First-principles data

Within r2SCAN+U, KCu3Mg2Ru2O12 (Pn-3, No. 201) is found to have an E_FM − E_min (minimum over collinear and non-collinear orders) of 62 meV per magnetic atom.

Bi14Fe12MoO42 (C2, No. 5) was studied in r2SCAN+rVV10, where its E_FM − E_min (minimum over collinear and non-collinear orders) equals 223 meV per magnetic atom.

Within r2SCAN, TiV2O4 (P-3m1, No. 164) is found to have an E_FM − E_min (minimum over collinear and non-collinear orders) of 148 meV per magnetic atom.

Within r2SCAN, YFePdAs2 (P3m1, No. 156) is found to have an E_FM − E_min (minimum over collinear and non-collinear orders) of 133 meV per magnetic atom.

Fe6InRh5O18 (P3, No. 143) was studied in r2SCAN+U, where its E_FM − E_min (minimum over collinear and non-collinear orders) equals 106 meV per magnetic atom, its μ₀M (noncollinearity allowed) equals 0.37 T and its net magnetization per magnetic atom after relaxation of the spin directions equals 1.67 μB.

ZrTcO4 (I41md) was studied in r2SCAN, where its E_FM − E_min (minimum over collinear and non-collinear orders) equals 97 meV per magnetic atom.

FeCrO3 (R3c) was studied in r2SCAN+U, where its E_FM − E_min (minimum over collinear and non-collinear orders) equals 140 meV per magnetic atom.

Within r2SCAN, Ni7Fe10O24 (C2/m, No. 12) is found to have an E_FM − E_min (minimum over collinear and non-collinear orders) of 260 meV per magnetic atom.